Compound & Symmetry & Functional & Result \\
\hline
PtWCl$_{6}$ & No. 2 & r2SCAN+rVV10 & crystal density 5.14 g/cc; energy relative to competing phases 86 meV per atom; atomization energy per atom 3.69 eV/atom \\
La2CuAlO6 & P21/c & r2SCAN+U & crystal density 6.86 g/cc; energy relative to competing phases 24 meV per atom \\
BaCuFeO$_{3}$ & No. 13 & r2SCAN+U & crystal density 5.60 g/cc \\
In2CrO3 & P-1 & r2SCAN+U & crystal density 6.20 g/cc; energy relative to competing phases 55 meV per atom; DOS at E$_{F}$ 0.05 per eV per atom \\